DFT results

Q: What does r²SCAN+rVV10 give for tarapacaite (CrK₂O₄)?
A: The calculated bandgap energy is 3.32 eV.

Q: What does r²SCAN+rVV10 give for CoTa₄Si in P4/mcc?
A: The volume is 15.7 Å^3/atom.

Task: estimate the r²SCAN result for elpasolite BiNaCs₂Br₆.
Answer: high-frequency dielectric constant ε∞ (r2SCAN) 3.35

Q: What does r²SCAN give for WAl5 in P6322?
A: The magnetic moment is 0.00 μB/atom.

Task: estimate the HSE result for ScNbTe2 in P-6m2.
Answer: calculated bandgap energy 0.00 eV

Q: What does r²SCAN+rVV10 give for Ni₄YAs₂ in P4₂/mnm?
A: The max. plasma freq. is 3.52 eV and the plasma frequency anisotropy ωp,max/ωp,mid is 1.5.

Task: estimate the r²SCAN+rVV10 result for Au₇Cu₂PtCoO₂ in P3m1 (remark: the magnetic order is undecided).
Answer: site magnetic moment (max.) 0.06 μ_B, Js 0.00 T, spin polarization ratio at the Fermi energy (absolute value) 0.0 % and energy advantage of parallel spin alignment over the best alternative arrangement -1 meV per magnetic atom

Task: estimate the r²SCAN result for HfS₂ in R3̄m (temperature: 600, doping: 21).
Answer: electron conductivity effective mass at n = 10²¹ cm⁻³ and 600 K 0.59 mₑ, complexity factor Nv*K* for n-type doping of 10²¹ carriers/cm³ at 600 K 4.6, maximum n-type power factor along the best axis at 600 K (τ = 10 fs) 54.6 μW/(cm K²), conductivity effective mass m*c at 600 K for a hole concentration of 10²¹ cm⁻³ 0.96 mₑ, Nv*K* (p = 10²¹ cm⁻³, T = 600 K) 2.9 and (S²σ)_max for hole doping along the highest-PF axis (CRTA, τ = 10 fs, T = 600 K) 44.0 μW/(cm K²)

Q: What does PBEsol, at 300 K with vibrations give for W₂LiO₆ in Immm?
A: The finite-temperature volume V at room temperature (DFT-PBEsol, vibrations included) is 11.67 Å^3/atom.

Q: What does r²SCAN+rVV10 give for Ga₃In₂Se₃ in P3̄?
A: The crystallographic density Dx is 5.44 g/cm³, the energy relative to the most stable decomposition products is 50 meV per atom, the cohesive energy of the solid is 3.27 eV atom⁻¹ and the D(EF) is 0.13 per eV per atom.

Q: What does r²SCAN give for Cu₃AsSe₄ in I4̄2m?
A: The magnetic moment is 0.00 μB/atom.

Task: estimate the r²SCAN+rVV10 result for KGeCl₃ in R3̄.
Answer: highest zone-centre vibrational wavenumber excluding the longitudinal-optical (LO) shift 305 1/cm, Raman efficiency of the most intense line above 50 cm⁻¹ 180.2 10⁻⁹ per cm and steradian, total Raman scattering efficiency above 50 cm⁻¹ (excluding LO modes) 871.1 10⁻⁹ per cm and steradian and integrated intensity of the dominant Raman line normalised to the sum over all lines above 50 cm⁻¹ (LO lines excluded) 21 %

Q: What does r²SCAN give for RuLaSi₂ in P2₁/m?
A: The E_form is -0.88 eV atom⁻¹.

Task: estimate the r²SCAN+rVV10 result for Na2Li2CaP2 in R-3m.
Answer: crystallographic density Dx 1.99 g/cm³, energy relative to the most stable decomposition products 27 meV per atom and cohesive energy of the solid 2.94 eV atom⁻¹

Task: estimate the HSE result for dolomite-type BaTiB₂O₆ in R3̄.
Answer: calculated minimum direct band gap 4.37 eV and crystallographic density Dx 4.16 g/cm³

Task: estimate the r²SCAN result for Pt₂LuSi₂ in I4/mmm.
Answer: solar absorptance of a flat surface 41 %, −ε1/ε2 at 633 nm 0.30, reflectance (633 nm) 54 %, daylight transmittance at a film thickness of 10 nm 33 %, ΔR between polarizations at 633 nm 6 points and ratio of the second-largest to the largest principal plasma energy 0.82